DFT results

Nb1 Si2 Ti1 in Cmmm, -2.4% biaxial strain in the (001) plane
functional: PBEsol
remark: without LO-TO splitting
highest Γ-point phonon frequency: 381 cm-1

layered perovskite Li2La2Ti3O10, -2% biaxial strain in the (110) plane
functional: PBEsol
strain energy: 7.500 meV per atom
average in-plane normal stress (+ tensile, − compressive): -5.029 GPa